DFT results

PBE run on hexagonal ordered W0.5Mo0.5Se2 [P-6m2], vanadium substituting for Mo, -1.6% (0001) epitaxial strain, dopant fraction 1/4 (remark: doubtful: it includes the strain energy of another functional's geometry) finished: substitutional energy = 0.09 eV
HSE06@PBE run on BaSeS [Cc] finished: computed Eg^dir = 2.063 eV
PBE+D3 run on trigonal ordered In0.5Ga0.5Sb(11-20) surface [P3m1], t_film = 8.9 Å finished: ionization potential = 4.73 eV
GLLB-SC run on OsRu3P8 [C2/m] finished: reciprocal of the direction-averaged inverse hole effective mass = 0.311 m_e
r²SCAN run on fluorite-type PtAl2(110) surface [Fm-3m], t_film = 8.3 Å finished: density of states N(E) averaged over approximately EF ± 0.2 eV = 0.404 states/eV per atom
HSE06 run on GaNbS2Se2 [Pm], sheet, 2 layers finished: computed band gap Eg = 0.00 eV
PBEsol run on tetragonal ordered Ge2.5Si0.5N4 [I-4], neutral vacant N site (next to 2 Ge and 1 Si), cell size N_atoms = 28 (remark: doubtful: the moment doesn't fit the electron count, so bands are partly filled on this k-mesh) finished: net spin magnetisation per cell = 0.567 μ_B, maximum site-projected spin moment = 0.079 μ_B
PBE run on GaAlN2 [Pmc21], (010) surface, 10.9 Å film finished: ionization potential = 5.81 eV
PBEsol run on anti-Ruddlesden-Popper Sr4Sb2O finished: c13 = 23.93 GPa, c33 = 79.86 GPa, c44 = 25.55 GPa, Poisson's ratio from the Hill-averaged bulk and shear moduli = 0.227, polycrystalline longitudinal elastic wave velocity vl = 4.181 km s⁻¹, speed of sound (shear waves, polycrystal) = 2.485 km s⁻¹
PET-MAD-S 1.6 (machine-learned potential) run on cubic Sc4C3N [Pm-3m], neutral vacant C site, supercell size: 32 atoms, reference: pure elements finished: energy of formation = -1.92 eV
r2SCAN+D3(BJ) run on rhombohedral PtCuAl4 [R-3m], Cd substituting for Al (4-fold site), substitution level 1/16 finished: substitutional energy = 1.28 eV
HSE06@PBE run on rhombohedral HfSiC2(11-20) surface [R3m], t_film = 6.6 Å finished: CBM depth below vacuum = 2.60 eV